At the B3LYP-D4/C-PCM with no outer waters level, the [WO2(H2SiO4)(H3SiO4)(OH)(H2O)]²⁻ dianion in the aqueous phase (distorted octahedral, singlet, ligand bound by 2 O, protonated at O ×5; ligand, in any protonation state: silicate) shows a shortest bond length from W to the ligand's O of 1.943 Å, a longest bond length from W to the ligand's O of 2.111 Å, a shortest bond length from W to oxo of 1.747 Å, a longest bond length from W to oxo of 1.757 Å, a bond length from W to hydroxide of 1.968 Å and a bond length from W to water of 2.471 Å.